{"compound": "MoSeTe", "space_group": "P-3m1", "system": "2D slab, thickness of 2 layers", "method": "optB88-vdW", "conduction band minimum below the vacuum level [eV]": 4.58}
{"compound": "matlockite (PbFCl)", "system": "(100)-oriented surface, 6.1 Å thick film", "method": "RPBE", "conduction band minimum below the vacuum level [eV]": 2.84}
{"compound": "1T-SnSe2", "system": "2D slab, thickness of 3 layers", "method": "PBE+D3(BJ)", "conduction band minimum below the vacuum level [eV]": 5.24, "experiment": "SnSe2 (P-3m1): electron affinity 5.18 eV (n-type)"}
{"compound": "Bi4S3Te3", "space_group": "C2/m", "system": "sheet, 1 layer", "method": "HSE06", "conduction band minimum below the vacuum level [eV]": 4.87}